When a neutral Ga monovacancy (next to 4 P) in Ga$_{3}$P$_{2}$As in I$\bar{4}$m2 (simulation box of 30 atoms) is calculated with PBEsol0, the computed largest gap near E$_{F}$ is 1.769 eV and the computed energy separation between the highest filled and lowest empty states is 0.000 eV.
We ran PBE0 on ordered In$_{0.75}$Ga$_{0.25}$Se$_{0.75}$S$_{0.25}$ in P3m1 and found that its computed largest gap near E$_{F}$ is 1.823 eV and its computed energy separation between the highest filled and lowest empty states is 1.823 eV.
When a neutral Ga monovacancy (site 3 of 3) in AlGa$_{5}$Sb$_{6}$ in P2 (simulation box of 24 atoms) is calculated with DFT-r2SCAN, the computed largest gap near E$_{F}$ is 0.389 eV and the computed energy separation between the highest filled and lowest empty states is 0.000 eV.
We ran DFT-PBEsol on a neutral Sb monovacancy in barium metaantimonate (BaSb$_{2}$O$_{6}$) in P$\bar{3}$1m (simulation box of 27 atoms) and found that its computed largest gap near E$_{F}$ is 2.251 eV and its computed energy separation between the highest filled and lowest empty states is 0.301 eV.
When an O atom occupying a Ge lattice site in zinc-blende Si$_{0.5}$Ge$_{0.5}$ (1 out of 16) is calculated with GFN1-xTB (tight binding), the computed largest gap near E$_{F}$ is 0.383 eV and the computed energy separation between the highest filled and lowest empty states is 0.383 eV. Experimentally, Si0.5Ge0.5 (alloy, amorphous) has an optical gap of 1.43 eV (film, hydrogenated a-Si,Ge:H, about 50 at.% Ge, magnetron sputtered, Tauc plot).
We ran DFT-HSE06 on a neutral O monovacancy (next to 2 Si and 1 Sn) in ordered Sn$_{0.25}$Si$_{0.75}$O$_{2}$ in Cmmm (simulation box of 24 atoms) and found that its computed largest gap near E$_{F}$ is 4.052 eV and its computed energy separation between the highest filled and lowest empty states is 4.052 eV.
When a W atom occupying a Ta lattice site in fergusonite lutetium orthotantalate in C2/c (1 out of 4) is calculated with HSE06@PBE, the computed largest gap near E$_{F}$ is 3.411 eV, the computed energy separation between the highest filled and lowest empty states is 1.600 eV, the net magnetic moment of the simulation cell (spin only) is 1 μ_B and the maximum local spin moment is 0.669 μ_B.
We ran DFT-r2SCAN on ordered Sn$_{0.125}$Si$_{0.875}$ in P$\bar{4}$m2 and found that its computed largest gap near E$_{F}$ is 0.454 eV and its computed energy separation between the highest filled and lowest empty states is 0.454 eV.